Calculated properties

Task: estimate the r2SCAN+rVV10 result for CsInBr3 (P-1).
Answer: energy above the convex hull 32 meV/atom, cohesive energy (E$_{coh}$) 2.98 eV atom⁻¹ and mass per unit volume 3.94 g/cm³

Q: What does HSE06 give for MgSc$_{2}$Br$_{6}$ (C2/m)?
A: The computed band gap is 0.81 eV.